Simulation summary

[optB86b-vdW] alpha-Sr2VO4 (I4/mmm), +1.5% biaxial strain in the (110) plane: DOS near E_F (about ±0.2 eV) = 0.323 states/eV per atom, near-E_F spin polarization = 82.90 %, largest atomic spin magnetic moment = 0.761 Bohr magnetons
[r2SCAN meta-GGA] MoWN2 (P3m1): volume = 10 Å³/atom
[GGA-PBEsol] HfWO5 (Pmma), under 2.5 GPa (remark: without LO-TO splitting): highest optical phonon frequency at Γ = 982 1/cm
[GGA-PBEsol] cadmium hafnate (R3c), keeping the ZnHfO3 lattice: average nearest-neighbour interatomic distance = 2.009 Å, average nearest-neighbor distance at the 3-coordinate Cd site = 2.121 Å
[r2SCAN meta-GGA] Co5Ge2Si3 (C2/m), +1.5% biaxial strain in the (001) plane: magnetization M = 0.3 Bohr magnetons per atom
[MACE-MPA-0 (machine-learned potential)] CaLa2NbO6 (P21/c): compression modulus = 128 GPa
[PET-OMAD-S+D3(BJ) (machine-learned potential)] Ge5SiN8 (R-3m): ΔE_f = -0.4 eV atom⁻¹
[GGA-PBEsol] ScInGa2O6 (R3): average electron effective mass = 0.29 m₀
[MACE-MPA-0+D3(BJ) (machine-learned potential)] Cd2HgS3 (Imm2), -1.5% (001) biaxial strain (remark: without LO-TO splitting): highest optical phonon frequency at Γ = 280 1/cm
[GGA-PBE] CoNi2Cu (P4mm), -1% (001) biaxial strain: calculated band gap E_g = 0.0 eV
[MACE-MPA-0 (machine-learned potential)] tricopper silicide (P-6m2): ΔE_f = 0.0 eV atom⁻¹ [experiment: Cu3Si (phase not stated): formation enthalpy = -13.6 kJ/mol]
[GGA-PBE] L12 NbIr3, keeping the ZrIr3 lattice: compression modulus = 256 GPa
[PET-OMat-S (machine-learned potential)] GeSc2Te4, 2D slab, uniaxial strain ε_xx = +2.4%, x ∥ shortest lattice vector: strain energy E_s = 2.917 meV atom⁻¹, σ_2D (uniaxial, tensile positive) = 1.776 N/m
[GGA-PBE] lead indium niobate (P4/mmm): ΔE_f = -1.7 eV atom⁻¹
[GGA-PBEsol] VWN2 (R-3m), under 20 GPa (remark: doubtful): calculated band gap E_g = 0.0 eV
[AM05] LaOs4P12 (Im-3), keeping the LaOs4As12 lattice: DOS near E_F (about ±0.4 eV) = 0.319 states/eV per atom